Computed values

Compound & Symmetry & Case & Functional & Result & experiment \\
\hline
C₆H₃F₃ & C2/c, No. 15 & P = 2 GPa & HSE06+BSE & E_b (lowest direct exciton) 2.357 eV; energy of the first bright exciton 3.969 eV; n_BSE(589 nm) 1.789 & - \\
Hg2Zn5Se7 & I-4m2 & - & vdW-DF-cx & cell volume per atom 25.1 A^3/atom & - \\
O₈SSeTe₂ & Cm, No. 8 & -0.8% uniaxial strain parallel to [100] & DFT (r2SCAN) & calculated smallest direct gap 3.512 eV & - \\
C₂Mg & P4₂/mnm, No. 136 & -0.75% equibiaxial strain in (110) & evGW@r2SCAN & calculated smallest direct gap 5.527 eV & - \\
MnB4 & Immm & -1.2% biaxial strain in the (100) plane & DFT (PBEsol) & cell parameter a 2.948 Å; cell length b 4.534 Å; unit-cell parameter c 5.283 Å; mass density 4.618 g cm⁻³; average nearest-neighbor distance ⟨d_NN⟩ 1.755 Å; shortest B–neighbor distance in the first coordination shell 1.688 Å & unstrained MnB4 (monoclinic): density = 4.45 g/cm³ (theoretical density) \\
FeRhZr₂ & P4/mmm, No. 123 & - & DFT (r2SCAN) & near-Fermi-level density of states (DOS, window half-width ≈ 0.2 eV) 0.579 states/eV per atom; mean magnitude of the group velocity on the Fermi surface 4.214 10⁵ m/s; spin polarisation of the electronic states near the Fermi level 37.59 %; highest spin moment of any atom 1.766 μB; ΔE relative to Cmmm -12.26 meV per atom & - \\
rutile F₂Ni & P4₂/mnm, No. 136 & - & HSEsol & magnetization M 0.00 μB per atom & - \\
CoIr₆Ru & P4/mmm, No. 123 & P = 10 GPa & vdW-DF3-opt2 & near-Fermi-level density of states (DOS, window half-width ≈ 0.2 eV) 1.091 states/eV per atom & - \\
Cu₃Ni₂ & Immm, No. 71 & +1% equibiaxial strain in (100) & MEAM (force field) & cell volume per atom 11.6 A^3/atom & - \\
IO₆ScSn & P312, No. 149 & - & DFT (LDA) & calculated smallest direct gap 1.346 eV & - \\
SrPbH2O2ClBr & P3m1 & +1.6% uniaxial strain along [11-20], other dimensions held & MS1 & effective mass of electrons 0.58 mₑ & - \\
Hg₂MgPb₂Se₅ & I4̄m2, No. 119 & - & hybrid DFT (HSE06) & formation energy from the elements -0.54 eV/atom & - \\
Ca4Bi2O & I4/mmm & +3.6% shear strain between [001] and [100] & DD-r2SCANH & calculated electronic band gap 1.55 eV & - \\
ordered Mg₀.₂₅Hg₀.₅Zn₀.₂₅S & R3m, No. 160 & - & SCAN0 & calculated electronic band gap 2.44 eV & - \\
AgNa₂PS₄ & I4̄, No. 82 & lattice parameters set to Na₂AgAsS₄ values & B1WC & calculated smallest direct gap 3.155 eV & - \\
AgCo₈NiPt₂ & P2/m, No. 10 & -1% uniaxial strain parallel to [010] & PET-OMat-S (machine-learned potential) & elastic strain energy 0.373 meV per atom; uniaxial tensile stress (negative in compression) -0.991 GPa & - \\